the Sc₂Se₃ (010) surface in Fddd, no. 70 (d_slab = 10.7 Å) was studied in r2SCAN, where its ionization energy equals 5.61 eV.

Lu replacing La (Lu_La) (site 2 of 2) in La₃Pt₂Ge₄ in C2/m, no. 12 (with 16.7% lutetium) was studied in MVS, where its density of states within about 0.4 eV of the Fermi level equals 0.429 states/eV per atom.

Within PET-OMAD-S (machine-learned potential), the neutral Se vacancy (V_Se) (site 3 of 10) in Nb₄WSe₁₀ in Cm, no. 8 (45-atom supercell, referenced to the pure elements) (remark: doubtful: it includes the strain energy of another functional's geometry) is found to have a formation energy of 3.58 eV.

B replacing Se (B_Se) (site 1 of 2) in 2H epsilon-GaSe (1 in every 16 substituted) was studied in r2SCAN+D3(BJ), where its lattice constant a equals 3.769 Å, its lattice constant c equals 15.60 Å, its mean distance from the doped site to its 3 nearest neighbours equals 2.035 Å and its change in volume per atom equals -2.252 %.

C replacing P (C_P) in BaGaP₂O₈ in C2/m, no. 12 (1 in every 8 substituted) was studied in r2SCAN+D4 (remark: doubtful: it includes the strain energy of another functional's geometry), where its substitution energy equals 6.88 eV.

Au2AgIn in I-4m2 was studied in PET-OMAD-S (machine-learned potential), where its formation energy equals -0.13 eV per atom.

Within HSE06, Sc replacing Mg (Sc_Mg) (4-fold site) in Mg₃Nb₆O₁₁ in P3̄m1, no. 164 (1 in every 6 substituted) is found to have a calculated widest gap near the Fermi level of 0.945 eV and a calculated gap between filled and empty levels of 0.000 eV.

Within HSEsol, a 2D form of HfNbSnS₆ in P312, no. 149 (2 layers thick) is found to have a calculated band gap of 0.00 eV.